Calculated properties

underdense amorphous InGaZnO$_{4}$ of density 5.24 g/cm³, O atom (bonded to 1 In, 1 Ga and 1 Zn at 1.84 to 2.09 Å), quenched, defect-free, sample ID 7 | HSE06 on r2SCAN geometries (remark: such values missed their lab check; a learned potential made the glass) | oxygen-17 quadrupolar coupling C_Q: 5.93 MHz